Calculated properties

When AlCl3 adsorbed on hydroxylated α-Al2O3(1-102), with 4.1 terminal OH and 4.1 bridging OH per nm² (coverage 0.82 per nm², intact) is calculated with HSE06-D3//r2SCAN+rVV10 (remark: not checked against measurements; partly dissociated, with a bond stretched by over 18%; counts from the monomer, though the vapour can be largely dimers; a bond of the surface opens), the E_ads (negative for stable adsorption) is -3.66 eV.
We ran r2SCAN+rVV10//rev-vdW-DF2 on NO adsorbed on Al-terminated theta-CuAl2(001) (remark: the same calculation in rev-vdW-DF2 missed its lab check; some starts fell apart, so it may be short-lived) and found that its adsorption energy (negative values indicate binding) is -3.43 eV and its formation energy w.r.t. NH3(g) + H2O(g) + H2(g) is 1.03 eV.
We ran optB88-vdW//rev-vdW-DF2 on HF on Al-terminated Al3Ta(110) (remark: the same calculation in rev-vdW-DF2 missed its lab check) and found that its adsorption energy (negative values indicate binding) is -0.31 eV.
We ran r2SCAN+rVV10 on Si(OEt)4 adsorbed on amorphous SiO2 with 4.1 OH per nm² (molecular adsorbate, areal density 0.69 nm⁻²) (remark: this method missed its lab check; one small patch, and a learned potential made the glass; the surface is metastable, as it has a lower form) and found that its E_ads (negative for stable adsorption) is -1.52 eV.